| formula | symmetry | system | method | remark | result |
|---|---|---|---|---|---|
| C-type Sc₂O₃ | - | substitutional lithium impurity at the scandium site (Li_Sc), 8a site, CN = 6 (O), d_avg = 2.12 Å | r2SCAN with HSE06 band edges + a polaron self-interaction correction | the host's gap may be too narrow; the carriers probably lie mostly on the host's atoms | (-/2-) level relative to the valence band maximum 1.32 eV; (-/2-) level's depth below the conduction band minimum 4.38 eV |
| a-Ga-Zn-O (cation ratio Ga:Zn = 2:1) | - | O atom (bonded to 2 Ga and 2 Zn; 3.24 Å from the defect) at interstitial H (charge +1; as a hydroxyl; nearest metals Zn at 2.3 Å, Ga at 2.4 Å, Zn at 2.8 Å, Ga at 3.0 Å and Ga at 3.1 Å) | LAK on r2SCAN geometries | such values missed their lab check; a learned potential made the glass | C_Q (e²qQ/h) of ¹⁷O 2.55 MHz |
| TaN | Fm-3m | free-standing (100) slab, 0.22 nm thick,, 1 monolayer | r2SCAN | magnetic here, unlike the bulk, perhaps spuriously | Fermi-level DOS per atom 0.596 states/(eV atom) |
| Ti | P63/mmc | Fe migration by the vacancy mechanism, on Ti's site, paired with a vacancy of Ti | RPBE on r2SCAN geometries | not checked against measurements; a lower path may be missing | in-plane migration barrier, (001) plane 0.63 eV; energy of the highest solute–vacancy exchange transition state above the lowest-energy solute–vacancy pair 0.63 eV |
| α-phase AlF₃(11-20) | - | reaction Al(C2H5)3* → Al vacancy + Al(C2H5)3(g) at a top Al atom (originally bonded to 5 F), in-plane supercell area: 1.39 nm2 | rev-vdW-DF2//r2SCAN+rVV10 | not checked against measurements; a state may be metastable | E_des of the etch product 1.89 eV |
| bare CoSi2(111), ending in a Si-Co-Si trilayer | - | ordered monolayer of the phosphonic acid C8H19O3P (R-PO(OH)2 → RPO3H* + ½ H2, R = octyl), packing density 4.1 molecules/nm², 2 per supercell | rev-vdW-DF2 | this kind of calculation missed its lab check; such changes were mostly too negative; a packing that reacted further is lower, so the layer may not last; a proton has passed between the heads, so the equation gives their average form; includes a rearrangement of the surface | work-function modification Δϕ due to the coating -2.80 eV |
| zinc blende GaAs | - | substitutional iridium impurity at the gallium site (Ir_Ga), neutral point defects, number density 1·10²⁰ cm⁻³ | r2SCAN + T-matrix and Boltzmann transport | this method missed its lab check; rough, as its electronic state depends on the k-points; rough, as its distortion may be an artifact of one k-point | κ_lat(200 K) 18.5 W/(m K); κ_lat(400 K) 12.3 W/(m K); κ_lat(600 K) 9.21 W/(m K) |
| amorphous oxide with a metal composition of In:Ga:Zn = 10:1:1 | - | O atom (bonded to 3 In and 1 Zn; 3.23 Å from the defect) at an O vacancy holding one H (charge -1; as H on metal; the missing O was bonded to 4 In; nearest metals In at 2.0 Å, In at 2.5 Å, In at 2.5 Å, Ga at 2.7 Å and In at 3.2 Å) | r2SCAN | not checked against measurements; a learned potential made the glass; it may ionize in a larger cell; metals trap two of the electrons, and in HSE06 such forms are almost never as stable as charge +1; includes a lasting rearrangement of the glass; without the cell's charged background, about 0.2 eV higher per unit of positive charge; with the core hole its sign may differ | initial-state O 1s core-level shift (CLS) from the mean O binding energy in the defect-free film 0.06 eV; initial-state O 1s core-level binding energy shift relative to the same atom in the defect-free structure 0.09 eV |
| elementary step Ir(acac)(CO)₂* → Ir(CH₃C(O)CC(CH₃)O)(CO)₂* + H* on NH-precovered Ir(211) (7.7 NH/nm²) | - | 1.82 nm² cell, acac: acetylacetonate | harmonic transition-state theory on RPBE//rev-vdW-DF2 | the barrier may be far too high, as the path may not begin at the reactant's lowest pose; may be too fast, as any rise to the separated fragments isn't counted | log10 of the reactive sticking probability at 300 °C, assuming no blocking by the layer -18.8 |
| amorphous In-Zn oxide (In:Zn = 1:5) | - | O atom (bonded to 1 In and 3 Zn; to 4 Zn without the defect; 3.56 Å from the defect) at interstitial H (charge -1; as a hydroxyl; nearest metals Zn at 2.3 Å, Zn at 2.3 Å, Zn at 2.5 Å, Zn at 2.5 Å and In at 2.6 Å) | r2SCAN | such values missed their lab check; a learned potential made the glass; it may ionize in a larger cell; metals trap two of the electrons, and in HSE06 such forms are almost never as stable as charge +1 | C_Q (e²qQ/h) of ¹⁷O 3.17 MHz; η (EFG) 0.29 |
| clean m-HfO₂(-111) | - | N atom (in C2H6N; bonded to 2 C, and to Hf of the surface) of the adsorbed product of the step ZrCp(NMe2)3 → Zr(C5H5)(NMe2)2* + NMe2*, adsorbate coverage of 0.76 per nm² | PBEsol ΔSCF on r2SCAN+rVV10 geometries | not checked against measurements; the product may have lower forms | N 1s core-level shift (CLS) vs. gas-phase CpZr(NMe2)3 N bonded to 2 C and Zr, mean of 3 alike atoms -0.64 eV |
| polar orthorhombic (Pca21) ZrO2 | - | clamped to the polar phase's (011) plane at +2% biaxial strain, in its own lowest orientation | r2SCAN | not checked against measurements | shortest cell edge in the pseudocubic setting 5.079 Å; intermediate edge length of the pseudocubic cell 5.117 Å; length of the longest pseudocubic cell edge 5.392 Å |
| alpha-Al2O3 | R-3c | C on O's site next to interstitial Cu, charge +1, spin 1, about C1 symmetry, nucleus: O with 4 Al at 1.84 to 2.03 Å, 2.58 Å from the atom with the most spin | PBEsol on HSE06 geometries | - | isotropic hyperfine parameter a for ¹⁷O -14.6 MHz; ¹⁷O anisotropic hfi parameter (A∥ − a)/2 -4.74 MHz; ¹⁷O NQCC 2.31 MHz; atomic spin population (Voronoi partitioning) 0.059 electrons |
| TiB₂ | P6/mmm | substitutional gold impurity at the boron site (Au_B) | RPBE on r2SCAN geometries | not checked against measurements; may not be converged with the cell's size | heat of solution of gold (references: bulk Au and bulk B) 6.67 eV |
| the aqueous equilibrium [Hf(OH)4(H2O)2] + H3P2O7⁻ + H⁺ ⇌ [Hf(H2P2O7)(OH)2(H2O)4] | - | ligand, in any protonation state: pyrophosphate | ωB97M-V/C-PCM//B3LYP-D4 with no outer waters and a literature proton hydration energy | not checked against measurements, and ωB97M-V/SMD's mean absolute error on binding constants is 9.3 log units | logarithmic equilibrium constant log K at 25 °C 17.0 |
| wurtzite ZnO (0001) slab model (space group P63mc, 6 cation layers, no substrate) | - | 4 H⁺ on the negative surface balanced by as many NH₂⁻ on the positive surface, adsorbed in a 36 Å² (2×2) cell | r2SCAN on r2SCAN+rVV10 geometries | not checked against measurements; some molecules are loosely bound and turn easily; sensitive to the arrangement of H | vacuum level offset ΔE_vac (positive polar face minus negative polar face) -0.11 eV |
| N at a regular Si–Si bond near the interface of SiO₂ on Si₀.₇₅Ge₀.₂₅(001) held at the Si lattice constant by strain | - | distance from interface 1 into the Si₀.₇₅Ge₀.₂₅: 1.6 Å | HSE06 | one site in one model; shallow levels aren't counted; the defect moves or rebonds away from this site; its rebonding leaves an atom further out short of a bond | q(EF = E_VBM), Si₀.₇₅Ge₀.₂₅ 1 e; lowest-energy charge state with the Fermi level at the Si₀.₇₅Ge₀.₂₅ CBM -1 e |
| 2H-stacked MoS₂ (P63/mmc) in which hafnium substitutes for 4.17% of the molybdenum atoms (impurity density 7.7×10²⁰ cm⁻³) | - | neutral dopants periodically arranged in the layered bulk, cell fixed to the undoped r2SCAN+rVV10 one, spin-orbit interaction omitted | HSE06 on r2SCAN+rVV10 geometries | not checked against measurements; the valence band edge is ill-defined | doping-induced shift of the lowest sublevel of the split valence band edge -0.651 eV; spectral weight (SW) of the lowest of the levels split from the top of the valence band 16 %; shift of the second-lowest VBM sublevel (doped − undoped) 0.249 eV; weight of the second-lowest split VBM level in the spectral function 82 % |
| rhombohedral AlLaO₃ | R-3c | substitutional gallium impurity at the lanthanum site (Ga_La) | r2SCAN | - | r_min(Ga–O), charge state q = -2 2.65 Å; Δr(Ga) from the lattice site, q = -2 0.01 Å |
| amorphous SiO₂ surface with 4.1 OH groups per square nanometer | - | reaction O-H* + SiMe(NMe2)3 → O-SiMe(NMe2)2* + HNMe2 (first ligand exchange), computational cell spanning 1.45 nm^2 | RPBE//r2SCAN+rVV10 | not checked against measurements; one patch of a glass that a learned potential made | reactant Ead (negative for exothermic adsorption) 0.11 eV; energy of the separated products relative to the separated reactants -0.82 eV; reaction energy from isolated reactants to adsorbed products (before desorption) -0.66 eV; desorption energy E_des of the gaseous product -0.17 eV |
| volume diffusion of palladium in rhodium | - | - | PBEsol | the same calculation in r2SCAN missed its lab check | energy of substitutional Pd relative to the lowest-energy Pd configuration there 0.00 eV; energy of substitutional Pd paired with an Rh-site vacancy, relative to the lowest-energy Pd state there 1.94 eV |
| amorphous Ru30W45N25 | - | melt-quenched | LDA on PBEsol geometries | a learned potential made the glass | DOS(EF) 0.60 states/(eV atom) |
| pristine TiN (100) facet | - | C atom (in C9H24N3Zr; bonded to 2 H, N and C; C-N 1.47 Å, C-C 1.52 Å) of the adsorbed product of the step Zr(NEtMe)4 → Zr(NEtMe)3* + NEtMe*, adsorbate coverage of 0.86 per nm² | PBEsol ΔSCF on r2SCAN+rVV10 geometries | its lab check passed, but had no case like this; the product may have lower forms; the hole is probably overscreened in this small cell | C 1s binding energy (referenced to the Fermi level, calibrated to one measured line) 286.69 eV |
| 2×1-reconstructed (100) face of silicon with one hydrogen atom chemisorbed on every dimer atom | - | band of the antisymmetric deformation of CH3 bonded to O (mixed with the antisymmetric deformation of CH3 bonded to C; umbrella of CH3 bonded to O; 2 modes per cell) at the reacting site after the step Si-H* + Hf(MeCp)2Me(OMe) → Si-Hf(MeCp)2(OMe)* + CH4, slab model with a cell area of 1.2 nm² | r2SCAN+rVV10 | the product may have lower forms | ν̃_harm of the band's lowest-wavenumber component 1462 1/cm; harmonic wavenumber of the highest mode in the band 1476 1/cm |
| beta-Si₃N₄ | P6₃/m | complex of a substitutional carbon impurity at the nitrogen site and a nitrogen vacancy (C_N–V_N), on N bonded to 3 Si at 1.73 Å on average and N bonded to 3 Si at 1.74 Å on average, magnetization 0 μB per cell at charge +2 and 1 μB per cell at charge +1, not the lowest-energy form at charge +1 | HSE06 | one charge is never the lowest (negative U); such values missed their lab check | E_rel (q = +2, from the q = +1 geometry) 1.66 eV; S (q = +2, from the q = +1 geometry) 54; ħω_eff, charge state q = +2, along the +2/+1 configuration coordinate 28 meV; E_rel (q = +1, from the q = +2 geometry) 2.10 eV; S (q = +1, from the q = +2 geometry) 59; ħω_eff, charge state q = +1, along the +2/+1 configuration coordinate 33 meV |
| a-In-Ga-O (cation ratio In:Ga = 1:5) | - | O atom (bonded to 3 Ga at 1.83 to 1.94 Å), undefected host, quenched structure no. 6 | HSE06 on r2SCAN geometries | such values missed their lab check; a learned potential made the glass | C_Q (e²qQ/h) of ¹⁷O 5.84 MHz |
| zinc blende GaP | - | complex of a substitutional magnesium impurity at the gallium site and a substitutional nitrogen impurity at the phosphorus site (Mg_Ga–N_P), lowest-energy structure taken separately for each charge | r2SCAN | not checked against measurements | lowest principal value of the force dipole tensor at defect charge q = -1, Fermi level at the top of the valence band (positive when it dilates the crystal) -9.6 eV; intermediate principal value of the force dipole tensor (elastic dipole, positive for dilation of the crystal) in the -1 charge state, EF at the valence band top -9.6 eV; most positive principal value of the elastic dipole tensor for charge state -1, Fermi level pinned at the VBM (positive for an expansive defect) -6.9 eV |
| Ga-doped Si₃Ge (P-4m2, 0.521% of Si sites substituted, 1.9×10²⁰ cm⁻³) | - | ordered (non-random) alloy, ordered array of neutral dopants, site adjacent to 2 Si and 2 Ge atoms, undoped-host r2SCAN cell, site point group C2v, SOC off | r2SCAN | not checked against measurements; another form is close in energy, and other methods may prefer it | EF depth below EV (undoped host in the RBA, same hole density p) 0.124 eV; DOS(EF) of the pristine host under equivalent rigid-band hole doping 2.6e+21 per eV per cm³ |
| amorphous oxide with a metal composition of In:Ga:Zn = 3:2:1 | - | O atom (bonded to 2 In and 2 Zn; 3.75 Å from the defect) at interstitial H (charge -1; as H on metal; nearest metals Ga at 1.6 Å, Zn at 1.8 Å, Ga at 2.9 Å, Ga at 3.2 Å and In at 3.4 Å) | r2SCAN | not checked against measurements; a learned potential made the glass; usually not the lowest form at this charge; without the cell's charged background, about 0.2 eV higher per unit of positive charge; with the core hole its sign may differ | initial-state O 1s core-level shift (CLS) from the mean O binding energy in the defect-free film -0.03 eV; initial-state O 1s core-level binding energy shift relative to the same atom in the defect-free structure -0.07 eV |
| reconstructed a-InGaZnO₄ surface with OH, further modified with 1.7 HCl per nm² | - | recoil ejection of Cl from the surface, topmost Cl, bonded to 1 surface Ga atom, initial velocity along the outward normal, 1.16 nm² supercell, T = 0 K | r2SCAN molecular dynamics | not checked against measurements; a learned potential made the glass | estimated kinetic energy remaining in the outward motion of Cl once free of the surface, given a recoil of 5.369 eV 0.21 eV; estimated kinetic energy remaining in the outward motion of Cl once free of the surface, given a recoil of 6.73 eV 1.72 eV |
| one Pt atom filling a single Ti vacancy 3.1 Å beneath the Si/Ti-terminated (210) facet of TiSi | - | setting with a > c > b | BEEF-vdW on rescaled rev-vdW-DF2 geometries | the same calculation in rev-vdW-DF2 missed its lab check on pure metals | substitution energy E_sub (Pt on the Ti site, elemental solid reference states) 1.53 eV; E_segr from a like site at 5.1 Å depth to this site (negative if exothermic) -0.20 eV |
| Ni(CH₂CHCH₂)₂ on nickel-terminated δ-Ni₂Si(100) (axes b < a < c) with a pre-existing N(CH₃)₂ coverage of 2.9 per nm² | - | periodic surface cell of 1.05 square nanometres | RPBE//rev-vdW-DF2 | the same calculation in rev-vdW-DF2 missed its lab check on clean surfaces; the layer rearranges into a higher form than its reference, and a lower one may exist; an adsorbed state may be short-lived | surface binding energy of the adsorbate, Eb (negative if bound) 0.88 eV |